r²SCAN+U gives Co2Fe3Cr(PO4)6 in R3 a magnetisation μ0M of 0.16 T.

DFT-r2SCAN gives Al2Ni9Ta in P4/mmm a magnetisation μ0M of 0.067 T and an electron spin polarisation at εF of -76 %.

DFT-r2SCAN gives Ba2NpO10P2 in C2/m a magnetisation μ0M of 0.050 T.

r²SCAN+U gives F12Fr2Mo3Na in R-3m a magnetisation μ0M of 0.32 T.

DFT-r2SCAN predicts that Sc6CoGa2 in P-62m has a magnetisation μ0M of 0.18 T and an electron spin polarisation at εF of 77 %.

r²SCAN+rVV10 predicts that BaGdCl5 in C2/c has a magnetisation μ0M of 0.46 T.

r²SCAN+U predicts that ordered Sr0.75Ca0.25FeO3 in P4/mmm has a magnetisation μ0M of 0.83 T and an electron spin polarisation at εF of 99 %.

r²SCAN+U gives CeClF2 in Cmcm a magnetisation μ0M of 0.16 T.

DFT-r2SCAN predicts that LaYIn3 in Cmcm has a magnetisation μ0M of 0.033 T and an electron spin polarisation at εF of 20 %.

DFT-r2SCAN gives Ba6PtSr3 in Cmcm a magnetisation μ0M of 0.002 T and an electron spin polarisation at εF of 3 %.

r²SCAN+rVV10 gives GaTeY2 in Cmcm a magnetisation μ0M of 0.019 T and an electron spin polarisation at εF of -6 %.

r²SCAN+rVV10 predicts that Cs2NbCl6 in Fm-3m has a magnetisation μ0M of 0.044 T.

r²SCAN+rVV10 gives C22H28N2NiO10 in P-1 a magnetisation μ0M of 0.042 T.

DFT-r2SCAN gives Y4RhAl3 in Pmm2 a magnetisation μ0M of 0.033 T and an electron spin polarisation at εF of 7 %.

r²SCAN+rVV10 predicts that Bi2WY6 in P-62m has a magnetisation μ0M of 0.030 T and an electron spin polarisation at εF of -11 %.

DFT-r2SCAN gives Mn2FePt5 in Cmmm a magnetisation μ0M of 0.46 T and an electron spin polarisation at εF of 37 %.

DFT-r2SCAN gives Au2MgTi in Pmmm a magnetisation μ0M of 0.17 T and an electron spin polarisation at εF of 18 %.

DFT-r2SCAN predicts that Ni8Zn in I4/mmm has a magnetisation μ0M of 0.57 T and an electron spin polarisation at εF of -71 %.

DFT-r2SCAN predicts that ordered MnCoPdGa0.5Al0.5 in P-4m2 has a magnetisation μ0M of 1.13 T and an electron spin polarisation at εF of 46 %.

DFT-r2SCAN predicts that Cu2TaF8 in P-3m1 has a magnetisation μ0M of 0.081 T and an electron spin polarisation at εF of -100 %.

DFT-r2SCAN predicts that Ni6PdAl in P4/mmm has a magnetisation μ0M of 0.44 T and an electron spin polarisation at εF of -62 %.

r²SCAN+rVV10 predicts that CeClHI in P6_3mc has a magnetisation μ0M of 0.11 T.

DFT-r2SCAN predicts that Sc6Zr2N in C2/c has a magnetisation μ0M of 0.18 T and an electron spin polarisation at εF of -6 %.

r²SCAN+rVV10 gives AgPuSe2 in P-42_1m a magnetisation μ0M of 0.57 T.